NaLi3Sr2Se4 in Cm by r2SCAN+rVV10 => cell volume per atom 24.1 A^3/atom
Ca3Y in Pm-3m by HSE12 => calculated bandgap 0.00 eV